* Br4I3Cl in Imm2: rVV10 energy of formation -0.4 eV/atom
* SrCd2PbTeSe3 in Pm: HSE06 energy of formation -1.0 eV/atom
* ScTiAg in P4/nmm: r²SCAN energy of formation -0.1 eV/atom
* NbWS4 in C2/m: r2SCAN+rVV10 energy of formation -1.0 eV/atom
* Ti2Au2C in R-3m: LAK (remark: doubtful: it includes the strain energy of another functional's geometry) energy of formation -0.6 eV/atom
* Cd3HgS3Se in R3m: PET-OMat-S (machine-learned potential) energy of formation -0.5 eV/atom
* CaLaSbTe in R3m: LAK (remark: doubtful: it includes the strain energy of another functional's geometry) energy of formation -1.5 eV/atom
* Zr2OS in P6_3/mmc: PBEsol energy of formation -2.1 eV/atom